First-principles data

CuTaGe2 [P4/mmm]
functional: DFT (LDA)
formation energy: 0.02 eV per atom

TiNiAl2 [P4/mmm]
functional: DFT (LDA)
formation energy: -0.59 eV per atom

InVTa [Imma]
functional: hybrid DFT (HSE06)
formation energy: 0.20 eV per atom

ZnTiHf [P4/nmm]
functional: DFT (r2SCAN)
formation energy: -0.19 eV per atom

Mg3CaC8 [Immm]
functional: DFT (r2SCAN)
formation energy: 0.17 eV per atom

Pt4Fe [I4/m]
functional: DFT (r2SCAN)
formation energy: -0.19 eV per atom

Au2ZnSiSe4 [I-4]
functional: DFT (r2SCAN)
formation energy: -0.30 eV per atom

InAgZnCa [F-43m]
functional: DFT (r2SCAN)
formation energy: -0.29 eV per atom

Ni2AlCo2 [C2/m]
functional: DFT-PBEsol
formation energy: -0.22 eV per atom

In3Al4P4Bi3 [R3m]
functional: hybrid DFT (HSE06)
formation energy: -0.21 eV per atom

Pt3Nb2 [I4/mmm]
functional: DFT (r2SCAN)
formation energy: -0.61 eV per atom

CoC2N2S2 [C2/m]
functional: rVV10
remark: doubtful
formation energy: 0.06 eV per atom
experiment: formation enthalpy = 24.2 kcal/mol (298 K, thiocyanate)

Ag2Te2S [C2/m]
functional: DFT (LDA)
formation energy: 0.07 eV per atom

chalcopyrite ZnGeSb2
functional: DFT (LDA)
formation energy: 0.02 eV per atom

Al2Te3 [Cc]
functional: DFT (LDA)
formation energy: -0.40 eV per atom
experiment: Al2Te3 (phase not stated): formation enthalpy = -318.8 kJ/mol (298 K)

In3BO3 [P6_3/m]
functional: MACE-MPA-0+D3(BJ) (machine-learned potential)
remark: doubtful: it relaxed to a cell whose proportions differ from the given one's by over 8%
formation energy: -1.49 eV per atom